Calculated properties

fluorite-type PtSn2, (111) surface plane, slab thickness = 7.4 Å by MACE-MPA-0 (machine-learned potential) → surface energy γ 0.5 J m⁻²
vacancy-ordered double perovskite Cs2SnI6, (111) surface plane, slab thickness = 13.3 Å by PBEsol → surface energy γ 0.1 J m⁻²
HfZr2TiO8 in P-42m by PBE → density 6.732 g/cm3, average nearest-neighbor distance 2.005 Å, unit-cell edge length a 5.101 Å, c 5.089 Å, average distance from Zr to its 8 nearest neighbors 2.230 Å, average distance from Hf to its 8 nearest neighbors 2.217 Å
wurtzite AlSb in P63mc, (10-10) surface, 11.3 Å film by LDA (remark: doubtful: it includes the strain energy of another functional's geometry) → surface energy γ 0.6 J m⁻²
monoclinic Ga2AlAs3 in P2_1, V_Ga^0 (site 1 of 2), 24-atom supercell, referenced to the pure elements by WC (remark: doubtful: it includes the strain energy of another functional's geometry) → formation energy E_f 3.2 eV
trigonal WMo2 in P-3m1, (10-10) surface plane, slab thickness = 15.4 Å by PBE → workfunction 4.1 eV
AuAlTe2 in R3m, (11-20) surface, 8.9 Å film by vdW-DF-cx (remark: doubtful: it includes the strain energy of another functional's geometry) → surface energy γ 0.1 J m⁻²
monoclinic ordered Ga0.6Al0.4P0.6As0.4 in Cm by r²SCAN+rVV10 (remark: doubtful: it includes the strain energy of another functional's geometry) → E_form -0.6 eV/atom
CdHg3SeSTe2 in Cm by MACE-MPA-0 (machine-learned potential) → E_form -0.3 eV/atom
hexagonal CoAgCu2 in P-6m2, (11-20) surface plane, slab thickness = 5.2 Å by r2SCAN (remark: doubtful: it includes the strain energy of another functional's geometry) → surface energy γ 1.4 J m⁻²
HfNbTi2O8 in P1, neutral Ti interstitial, 36-atom cell by LDA → near-Fermi-level density of states (DOS, window half-width ≈ 0.4 eV) 0.370 states/eV per atom
monoclinic InAl6 in C2/m, (100) surface plane, slab thickness = 4.7 Å by PBEsol → surface energy γ 0.9 J m⁻²
Ta4SeS in P4mm, sheet, 1 layer by PBEsol → near-Fermi-level density of states (DOS, window half-width ≈ 0.2 eV) 0.639 states/eV per atom
rhombohedral B12AsP in R3m by r2SCAN → unit-cell edge length a 6.057 Å, c 11.87 Å
Na6S5O in P31m, neutral S vacancy (site 2 of 3), 36-atom cell, from the pure elements by PBEsol → formation energy E_f 0.4 eV
WSeTe in P63mc, As substituting for Te, 1 in 8 by PBE+D3(BJ) → energy of substitution 0.6 eV
triclinic ordered Si0.5Ge0.1Sn0.4 in P1 by PBE → atomic volume 26 Å³ per atom
tetragonal ZrCuSiAs in P4/nmm by r2SCAN → near-Fermi-level density of states (DOS, window half-width ≈ 0.2 eV) 0.160 states/eV per atom
rhombohedral ordered Sn0.25Si0.25Ge0.5 in R3m, (11-20) surface plane, slab thickness 4.1 Å, H-passivated by LDA (remark: doubtful: it includes the strain energy of another functional's geometry) → excess energy per unit surface area vs. the bulk and free H2 molecules 0.223 J m⁻²
tetragonal YScN2 in P4/mmm by SevenNet-0+D3(BJ) (machine-learned potential) (remark: without LO-TO splitting) → ω_max(Γ) 507 cm^-1
Co3ZnSi5 in P3m1 by PBE → B0 154 GPa
triclinic CoCuAs4 in P-1, (110) surface plane, slab thickness = 5.8 Å by PBE → average nearest-neighbor distance 2.317 Å, vertical distance between the film's topmost and bottommost nuclei 3.889 Å, minimum distance between any two atoms 2.266 Å
trigonal Ba2SrTi3O9 in P-3m1 by SevenNet-0 (machine-learned potential) → Hill shear modulus 97.85 GPa, Young's modulus E in the Hill approximation 244.2 GPa, ω_max(Γ) of the simulation cell 730.8 cm^-1, Poisson's ratio (Voigt–Reuss–Hill average) 0.248, polycrystalline longitudinal sound velocity 7.223 km/s, polycrystalline transverse sound velocity 4.181 km/s
chalcopyrite CuAlSe2, (110) surface plane, slab thickness = 6.0 Å by PET-OMAD-S (machine-learned potential) → surface energy γ 0.4 J m⁻²